Calculations on high quartz (SiO2) with WC (remark: doubtful: it includes the strain energy of another functional's geometry) yield a relative energy vs. the P212121 polymorph of 13.07 meV/atom.